First-principles data

Crystal  Space group  Method  Remark  Formation energy referenced to the R-3m phases of Sc<sub>2</sub>ZnAl<sub>3</sub> and Hf<sub>2</sub>ZnAl<sub>3</sub> [meV atom⁻¹]
Hf3ScZn2Al6  R3m  hybrid DFT (HSE06)  doubtful: it includes the strain energy of another functional's geometry  11.32